Simulation summary

formula & system & functional & remark & result \\
\hline
interfacial S in the Cu(111)/Si3N4(0001) coincidence interface (beta polymorph of Si3N4) & substituting on the most compressed Cu site, one solute atom per 0.50 nm², matched at 9:1 surface cells, rotated by 0°, Si3N4 strained by -0.3% and -0.3% & DFT (r2SCAN) & not checked against measurements; an idealized interface, with no sites tried inside the Si3N4 & segregation energy from a substitutional site in bulk Cu (negative if bound) -0.15 eV \\
Ti at the fcc Cu Σ7 (321)[-111] symmetric tilt GB & 1 solute atom per 0.96 nm² & RPBE & the same calculation in r2SCAN missed its lab check & segregation energy from a substitutional site in bulk Cu (negative if bound) (most stable site) -0.47 eV \\
Mg at the coincidence interface of Cu(111) with bcc Ta(110) & substituting on the most open Cu site, one solute atom per 0.78 nm², matched at 14:10 surface cells, rotated by 10.2°, Ta strained by 3.1% and -2.7% & DFT (r2SCAN) & not checked against measurements; an idealized interface, with no sites tried inside the Ta & segregation energy from a substitutional site in bulk Cu (negative if bound) 0.07 eV \\
Al at the Cu(111)/B1-TaN(111) CSL interface (Ta termination) & solute at an Cu site, 1.1 Å from the interface plane, 0.72 nm² of interface per solute atom, matching 13:9 surface unit cells, rotated 13.9°, TaN at -2.3% and -2.3% strain & DFT (r2SCAN) & not checked against measurements; an idealized interface, with no sites tried inside the TaN; the partner has distorted & segregation energy from a substitutional site in bulk Cu (negative if bound) -0.13 eV \\
Pt at the Cu(111)/Ru(0001) coincidence interface & 0.72 nm² of interface per solute atom, supercell with 13:12 surface cells, rotation angle 16.1°, in-plane strains in Ru of -2.7% and -2.7% & DFT (r2SCAN) & not checked against measurements; an idealized interface, with no sites tried inside the Ru & segregation energy from a substitutional site in bulk Cu (negative if bound) (most stable site) 0.04 eV \\
S at the coincidence boundary between Cu (111) and hexagonal wurtzite AlN (000-1) terminated by N & substituting on the most compressed Cu site, one solute atom per 0.72 nm², matched at 13:9 surface cells, rotated by 13.9°, AlN strained by -2.2% and -2.2% & DFT (r2SCAN) & not checked against measurements; an idealized interface, with no sites tried inside the AlN & segregation energy from a substitutional site in bulk Cu (negative if bound) -0.41 eV \\
In at the coincidence interface of Cu(111) with Si-terminated 3C-SiC(111) & substituting on the most open Cu site, one solute atom per 0.72 nm², matched at 13:9 surface cells, rotated by 13.9°, SiC strained by -1.4% and -1.4% & DFT (r2SCAN) & not checked against measurements; an idealized interface, with no sites tried inside the SiC & segregation energy from a substitutional site in bulk Cu (negative if bound) 0.06 eV \\
Cl at the coincidence interface of Cu(001) with TiN(001) & substituting for Cu 1.6 Å from the interface plane, one solute atom per 0.83 nm², matched at 13:9 surface cells, rotated by 33.7°, TiN strained by 1.5% and 1.5% & DFT (r2SCAN) & not checked against measurements; an idealized interface, with no sites tried inside the TiN & segregation energy from a substitutional site in bulk Cu (negative if bound) -1.61 eV \\
Mn at the Cu(111)/Ti(0001) coincidence interface & 0.66 nm² of interface per solute atom, supercell with 4:3 surface cells, rotation angle 30°, in-plane strains in Ti of -0.6% and -0.6% & DFT (r2SCAN) & not checked against measurements; an idealized interface, with no sites tried inside the Ti & segregation energy from a substitutional site in bulk Cu (negative if bound) (most stable site) 0.01 eV \\
Ru at the Cu(111)/Ta2N(0001) coincidence interface (trigonal Ta2N, Ta-terminated) & interfacial solute density of one atom per 0.72 nm², 13:9 surface cells in coincidence at 13.9°, Ta2N side strained by -1.2% and -1.2% & RPBE & not checked against measurements; an idealized interface, with no sites tried inside the Ta2N & segregation energy from a substitutional site in bulk Cu (negative if bound) (most stable site) -0.75 eV \\